Computed values

## cobalt nickel silicide (Co₂Ni₄Si₃) (space group #62)
r²SCAN, quasi-harmonic to first order results
coefficient of linear thermal expansion parallel to c at 300 K from DFT with the r2SCAN functional: 9.8 ×10⁻⁶ K⁻¹

## MgBe₃TiB₃P₃O₁₈ (space group #188)
r²SCAN, quasi-harmonic to first order results
coefficient of linear thermal expansion parallel to c at 300 K from DFT with the r2SCAN functional: 0.0 ×10⁻⁶ K⁻¹

## copper palladium oxide (Cu₄PdO₅) (space group #84)
r²SCAN, quasi-harmonic to first order results
coefficient of linear thermal expansion parallel to c at 300 K from DFT with the r2SCAN functional: 3.6 ×10⁻⁶ K⁻¹